monoclinic hafnia (#14), complex formed by Ba on the Hf site and C on the O site (Ba_Hf–C_O), charge +1, spin 1/2, on the O site with 3 Hf at a mean 2.08 Å, about C1 symmetry, nucleus: Hf with 7 O at 2.01 to 2.25 Å, 3.15 Å from the atom with the most spin by r2SCAN on HSE06 geometries (remark: this charge is never the stable one; the isotropic part lacks core polarization) -> A_iso(¹⁷⁷Hf) 33.6 MHz, axial part (A∥ − A_iso)/2 of the ¹⁷⁷Hf hyperfine tensor 2.02 MHz